We ran r2SCAN+rVV10 on the reaction Si2H6(g) → Si2H5* + H* (dissociative adsorption) at the two atoms of one dimer (bare Si and bare Si) on clean Si0.5Ge0.5(001)-2×1, strained to the lattice of Si (−2.0%) (2.36 nm² cell) (remark: one random arrangement of the alloy) and found that its zero-point energy correction to the activation energy from the adsorbed state is -0.03 eV, its zero-point energy correction to the transition-state energy relative to the separated reactants is 0.00 eV, its change in the pre-reaction adsorption energy on including ZPE is 0.03 eV and its zero-point energy correction to the reaction energy from the separated reactants to the product is 0.04 eV.
When the etch step (*O)3SiF + H(g) → (*O)2SiF• + *OH (H• breaking the Si-O back bond, from the O side) on OH-covered amorphous SiO<sub>2</sub> (4.1 nm⁻²) (at a site where one Si atom starts bonded to F at 1.58, O at 1.60, O at 1.61, O at 1.63 Å, 1.45 nm² cell) is calculated with r2SCAN+rVV10 (remark: one patch of a glass that a learned potential made; one site of one small amorphous model; the reference surface relaxed to a lower form; the surface is metastable, as it has a lower form), the zero-point correction to the activation barrier from the adsorbed state is -0.01 eV, the zero-point energy correction to the transition-state energy, relative to the separated reactants is 0.03 eV, the ZPE contribution to the adsorption energy of the unreacted adsorbed state is 0.05 eV and the zero-point energy correction to the reaction energy, from separated reactants to product is 0.24 eV.
We ran r2SCAN+rVV10 on the etch step (*Si)GeHCl2 → *SiCl + GeHCl(g) (GeHCl leaving) on Si(111) with one H on each top Si atom (1.15 nm² cell) and found that its ZPE correction to E<sub>a</sub> is -0.04 eV and its ZPVE correction to the reaction energy to the isolated products is -0.08 eV.